Compound; Space group; Functional; Remark; Mean electron effective mass [electron masses]
HfCuAgSe3; Cmcm, No. 63; HSE06 hybrid DFT; doubtful; 0.30
Ag2CaS2; P-3m1, No. 164; TASK; -; 0.26
HfGeO4; I-4m2; GGA-PBEsol; -; 0.51
CaBa2SbBr2Cl; P4/mmm, No. 123; MS1; -; 0.46